* bare (0001)-oriented β-Si₃N₄ surface, C atom (bonded to 2 F and C, and to Si of the surface) of intact adsorbed hexafluorobutadiene, surface concentration Γ = 0.67 nm⁻²: r2SCAN+rVV10 (remark: the surface is metastable, as it has a lower form; at best metastable, as a reacted form is lower) distance from C to its nearest bonded F neighbour 1.36 angstrom, maximum C–F bond length 1.39 angstrom, carbon–carbon bond length 1.60 angstrom, length of the C-Si bond to the substrate 1.96 angstrom, perpendicular height above the outermost heavy atom of the adsorbate-free substrate 1.3 angstrom
* Mo(110)-(2×1) with 0.5 ML of O in threefold hollow sites, C atom (bonded to 2 F, and to 2 Mo of the surface) of intact adsorbed CF2, surface concentration Γ = 0.89 nm⁻²: r2SCAN+rVV10 distance from C to its nearest bonded F neighbour 1.34 angstrom, maximum C–F bond length 1.44 angstrom, min. C-Mo bond length (to surface) 2.11 angstrom, longest C–Mo(surf) bond length 2.15 angstrom, perpendicular height above the outermost heavy atom of the adsorbate-free substrate 0.5 angstrom